Simulation summary

formula  symmetry  system  functional  mean relative phonon linewidth at 300 K (BTE, HSE06) [%]  off-diagonal share of the lattice thermal conductivity at 300 K in an HSE06 BTE calculation [%]
EuTa₂WS₆  Amm2  temperature: 300  Boltzmann equation in the hybrid HSE06  0.50  1.11